Computed values

1. monoclinic BiFe₂SbO₆ (space group Cm), +2% biaxial strain in the (100) plane, other dimensions held: PW91 largest spin moment on one atom 3.857 μB